Simulation summary

| Compound | Symmetry | System | Method | Result |
|---|---|---|---|---|
| cubic Mn₃SnC | Pm3̄m | Ge dopant on a C site (Ge_C), 1 in 8 | DFT (LDA) | density of states within about 0.4 eV of the Fermi level 1.199 states/eV per atom; spin polarisation near the Fermi level -27.54 %; largest spin moment on one atom 2.910 μB |
| L12 PtNi₃ | Pm3̄m | Fe dopant on a Pt site (Fe_Pt), 1 in 8 | AM05 | density of states within about 0.4 eV of the Fermi level 1.480 states/eV per atom; spin polarisation near the Fermi level -51.74 %; net spin moment of the cell 21.47 μB; largest spin moment on one atom 2.886 μB |
| trigonal Ti₆N₂O | P3̄1m | Bi dopant on a Ti site (Bi_Ti), 16.7% Bi | SG4 | density of states within about 0.4 eV of the Fermi level 0.538 states/eV per atom |
| orthorhombic Ba₅GaSi₂ | Fmmm | La dopant on a Ba site (La_Ba) (13-fold site), 1 in 20 | r2SCAN+SOC | density of states within about 0.4 eV of the Fermi level 0.785 states/eV per atom |
| trigonal Ag₉In₅ | P3m1 | Cd dopant on an In site (Cd_In) (site 4 of 5), 6.67% Cd | DFT-HSE06 | density of states within about 0.4 eV of the Fermi level 0.281 states/eV per atom |
| tetragonal Zr₂TiIn | P4/mmm | Ta dopant on a Zr site (Ta_Zr), 1 in 16 | GAM | density of states within about 0.4 eV of the Fermi level 1.182 states/eV per atom |
| TaSn3S8 | P-3m1 | neutral Ta-on-Sn antisite (site 1 of 2), 36-atom cell | r2SCAN+D3(BJ) | density of states within about 0.4 eV of the Fermi level 0.213 states/eV per atom |
| triclinic Nb₂W₂S₅Se₃ | P1 | Te dopant on a Se site (Te_Se) (site 3 of 3), 1 in 6 | vdW-DF | density of states within about 0.4 eV of the Fermi level 0.391 states/eV per atom |